* an O vacancy with added 2 H near the interface of Al2O3 on As-terminated GaAs(001), 1.8 Å into the amorphous Al2O3 from interface 1, the upper As-terminated (001) face of GaAs against Al2O3: HISS (remark: one site in one model; not checked against measurements) passivation energy ΔE_pass w.r.t. molecular H2 at EF − E_VBM = Eg/2 in GaAs (< 0 if exothermic) -0.46 eV
* amorphous In-Zn oxide (In:Zn = 5:1), O atom (neighbours In at 2.09 Å (which has 5 O), In at 2.10 Å (5 O), In at 2.27 Å (6 O), In at 2.34 Å (5 O); 2.43 Å from the defect) at an O vacancy holding one H (charge -1; as H on metal; the missing O was bonded to 4 In; nearest metals In at 2.0 Å, In at 2.2 Å, In at 2.3 Å, In at 2.4 Å and Zn at 3.3 Å): LAK on r2SCAN geometries (remark: such values missed their lab check; a learned potential made the glass; it may ionize in a larger cell; metals trap two of the electrons, and in HSE06 such forms are almost never as stable as charge +1) oxygen-17 quadrupolar coupling C_Q 1.94 MHz, asymmetry parameter of the nuclear quadrupole interaction 0.05
* the reaction SiHCl3* → SiHCl2* + Cl* on Si-terminated IrSi(011) (axes b < a < c) precovered with 5.1 F per nm², 1.57 nm² cell: RPBE//rev-vdW-DF2 (remark: the saddle has no imaginary mode on a rigid slab; the saddle is mainly another motion than the bond's breaking; the reactant is unbound in this method, so this means little) forward barrier Ea,fwd, referenced to the adsorbed reactant 1.61 eV
* Ga-Zn-O in the amorphous phase (Ga:Zn at. ratio 5:1), O atom (bonded to 3 Ga at 1.87 to 1.95 Å) (the lower in coupling of 2 such), pristine, quenched model 3: HSE06 on r2SCAN geometries (remark: such values missed their lab check; a learned potential made the glass; the sign means little, as η is near 1) oxygen-17 quadrupolar coupling C_Q 4.80 MHz
* baddeleyite (O2Zr), complex of C substituting for O and F substituting for O, charge 0, spin 1/2, on the O site with 4 Zr at a mean 2.21 Å and the O site with 3 Zr at a mean 2.09 Å, about C1 symmetry, nucleus: O with 4 Zr at 2.14 to 2.30 Å, 2.75 Å from the atom with the most spin: r2SCAN on HSE06 geometries (remark: this charge is never the stable one) atomic spin population (Voronoi partitioning) 0.040 electrons
* amorphous 3:1:1 indium-gallium-zinc oxide, O atom (bonded to 4 In; 3.84 Å from the defect) at an O vacancy with one H 2.2 Å away (charge -1; as H on metal; the missing O was bonded to 2 In and 1 Zn; the metals nearest to the vacant site are In at 1.6 Å, Zn at 1.7 Å, In at 2.4 Å, Ga at 3.3 Å and In at 3.5 Å): LAK on r2SCAN geometries (remark: such values missed their lab check; a learned potential made the glass; it may ionize in a larger cell; metals trap two of the electrons, and in HSE06 such forms are almost never as stable as charge +1) oxygen-17 quadrupolar coupling C_Q -1.80 MHz
* cobalt interstitial in amorphous TiSi2O6, q = +3, ensemble mean over amorphous models, lowest-energy site in each: DFT (r2SCAN) (remark: a learned potential made the glass) atoms-in-molecules (AIM) charge on Co 1.67 e, total magnetic moment 4 Bohr magnetons
* perovskite (CaTiO3)_8 cell with 1 O missing and Zn occupying 1 of the Ti positions, most stable configuration found, fully relaxed, P1 symmetry, pseudocubic a ≤ b ≤ c: DFT-LDA (remark: not checked against measurements) unit-cell dimension a 3.762 angstrom, lattice parameter b 3.779 angstrom, unit-cell edge length c 3.780 angstrom, V/Z 53.72 Å^3, ⟨B–X–B⟩ angle (B = octahedral cation, X = bridging anion) 152.7 degrees, largest deviation of α, β or γ from 90° 1.4 degrees
* aluminum self-interstitial diffusing along the symmetrical Σ3 (112)[1-10] tilt boundary in CsCl-structured IrAl: DFT (PBEsol) (remark: not checked against measurements) segregation energy referenced to the identical defect in bulk IrAl (negative values favor segregation) -2.75 eV
* diffusion of the pair of substitutional Si and a vacancy on Ta sites along the Σ7 (21-30) twin boundary in WC-type TaN: DFT (PBEsol) (remark: not checked against measurements) migration barrier along [0001] 3.55 eV, migration barrier along [4-510] 5.75 eV
* zinc-blende ZnS(110) surface with one H2S for every top-layer Zn, a third of them dissociated into SH and H, Hf atom (in Cl4Hf; bonded to 4 Cl, and to 2 S of the surface) of reacted HfCl4 (turned into Cl4H2HfS (with H2S from the slab, on S and Zn)), at a coverage of 0.82/nm²: HSE06 ΔSCF on r2SCAN+rVV10 geometries (remark: its lab check passed, but had no case like this; the surface is metastable, as it has a lower form; its calibration, in a metal, may not carry over; other products may be lower; less sure, as electrons probably drifted into a level that the hole pulls down; less sure for a transition metal in a compound) Hf 4f7/2 binding energy (referenced to the vacuum level of the adsorbate-free surface, calibrated to one measured line) 22.16 eV
* Al2O3(1-102) (α phase, clean surface), ordered monolayer of the phosphonic acid C6H7O3P (R-PO(OH)2 → RPO3H* + H*, R = phenyl, H* on a surface anion), packing density 2.74 molecules/nm², 2 per supercell: rev-vdW-DF2 (remark: not checked against measurements; protons moved, so the layer isn't quite the equation's product) reaction energy per molecule relative to the uncoated surface and gas-phase molecules (negative = favorable) -4.32 eV, energy change per unit area on reaction of the gas with the uncoated surface (negative if energy is released) -11.8 eV/nm²
* lone Sb ad-atom on Mo(100): r2SCAN+rVV10 (remark: this method missed its lab check on barriers; probably depends on the cell's size; the slab's magnetism may be an artefact) adatom–surface atom exchange barrier, Eex 1.776 eV
* Ru(0001) (clean), band of the skeletal bend at CH bonded to two C and two Ru (mixed with the skeletal bend at CH bonded to two C and Ru; Ru-C stretch of CH bonded to two C and Ru; one mode per cell) at the reacting site after the step RuCp2 → Ru(C5H5)* + C5H5*, 1.0 nm² supercell: rev-vdW-DF2 (remark: not checked against measurements; the product may have lower forms) IR intensity per cell with the field normal to the surface 0.0 km/mol
* antipolar o-HfO2 (Pbca) with 6.25% Gd cation substitution compensated by 1.56% vacancies on the O sublattice, coherent with the (111) plane of the polar phase at +3% biaxial strain, in its own most stable orientation, one SQS supercell (Hf30Gd2O63): DFT (r2SCAN) (remark: not checked against measurements) shortest pseudocubic lattice parameter 5.131 angstrom, intermediate pseudocubic lattice constant 5.146 angstrom, longest pseudocubic lattice parameter 5.300 angstrom
* near-interfacial As vacancy in the HfO2/GaAs(001) heterostructure (Ga-terminated substrate), IF 1, upper cation-terminated (001) GaAs face against HfO2, depth 1.8 Å in GaAs, NN: 4 Ga: hybrid DFT (HSE06) (remark: one site in one model; the defect moves or rebonds away from this site; not converged with the cell's size; this method missed its lab check) (-1/-3) charge transition level above the VBM of GaAs 1.11 eV, (-1/-3) charge transition level below the CBM of GaAs 0.14 eV, -1/-3 trap level above the valence band edge of amorphous HfO2 3.29 eV, conduction band minimum of amorphous HfO2 minus the (-1/-3) charge transition level 2.27 eV
* amorphous 2:1:3 indium-gallium-zinc oxide, O atom (bonded to 2 In and 2 Zn; 3.17 Å from the defect) at an O vacancy holding two H (charge 0; as two H on metals; the missing O was bonded to 3 In and 1 Zn; nearest metals In at 2.0 Å, In at 2.1 Å, Zn at 2.5 Å, In at 2.6 Å and Zn at 3.2 Å): DFT (r2SCAN) (remark: such values missed their lab check; a learned potential made the glass) oxygen-17 quadrupolar coupling C_Q -3.30 MHz, asymmetry parameter of the nuclear quadrupole interaction 0.63
* ZrSiO4 in I41/amd, Y on Zr's site next to a vacancy of O, charge 0, spin 1/2, about Cs symmetry, nucleus: O with 1 Si at 1.61 Å and 2 Zr at 2.15 to 2.30 Å, 1.61 Å from the atom with the most spin, mean of 2 alike: PBEsol on HSE06 geometries (remark: this charge is never the stable one) isotropic hyperfine interaction with the oxygen-17 nucleus -27.4 MHz, axial component of the ¹⁷O hyperfine tensor, (A∥ − A_iso)/2 -9.25 MHz, CQ(¹⁷O) -2.80 MHz, atomic spin population (Voronoi partitioning) 0.057 electrons
* Ir in Fm-3m, Al solute atom at the (111) surface, referenced to aluminum replacing a surface-layer iridium atom in the middle of the terrace, one solute per 8.1 Å of step, on unreconstructed vicinal (332) with terraces of width 12.5 Å and close-packed B steps exposing triangular microfacets: RPBE on rescaled PBEsol geometries (remark: not checked against measurements) relative energy of the solute on a step-edge Ir lattice site -0.37 eV, substitutional site energy at a surface-layer Ir position at the step bottom 0.32 eV, site energy of the solute adsorbed at the step, with a bulk reservoir for the extra iridium atom 0.10 eV, E_site (solute adatom on the terrace, μ_Ir = E_bulk per atom) 0.84 eV
* Ni(CH2CHCH2)Cp adsorbed on Ni/Si-terminated NiSi(010) (axes b < a < c): detailed balance with unit sticking on r2SCAN+rVV10//rev-vdW-DF2 (remark: the same calculation in rev-vdW-DF2 missed its lab check on binding energies) log10(kd/s⁻¹) for desorption at 200 °C -13.6, log10(kd/s⁻¹) for desorption at 300 °C -7.9, log10(kd/s⁻¹) for desorption at 400 °C -3.9
* Al(CH3)F2* → Al(CH3)F* + F* on the Al-terminated NiAl(100) surface: optB88-vdW//rev-vdW-DF2 (remark: the same calculation in rev-vdW-DF2 missed its lab check) forward barrier Ea,fwd, referenced to the adsorbed reactant 0.40 eV, transition-state energy referenced to the vapor-phase reactant -2.19 eV
* zinc-blende GeSi, Cu substituting for Si, an ordered alloy, charge -3, atom: Cu with 4 Ge at 2.29 Å, part of the defect: PBEsol ΔSCF on r2SCAN geometries (remark: such values missed their lab check, which had only other elements; one k-point can split like atoms by about 0.3 eV; less sure, as charge may have moved towards the hole) Cu 2p core-level binding energy shift relative to interstitial Cu in charge state +1 -2.09 eV
* amorphous phase of TiSi2O6, one Xe atom, at one cell's bottleneck, in a ring of 2 Ti, 4 Si and 6 O atoms, centred 1.86 Å from the nearest atom of the undisturbed glass, closest contact Xe to O 2.79 Å, at the transition state: r2SCAN+rVV10 (remark: a learned potential made the glass) ω_harm of the guest (highest mode, fixed host) 180 cm-1, 2nd highest harmonic frequency of the guest (host atoms fixed) 140 cm-1
* RhSi in Pnma, Li migration by the vacancy mechanism, on Si's site, paired with a vacancy of Si, axes b < a < c: PBEsol on r2SCAN geometries (remark: not checked against measurements; activation energies built on it missed their lab check) migration energy along [010] 0.71 eV, upper bound on the barrier to 3D long-range migration, Em 1.83 eV, maximum saddle-point energy of the dopant-moving jumps, with the lowest dopant–vacancy pair as zero 0.37 eV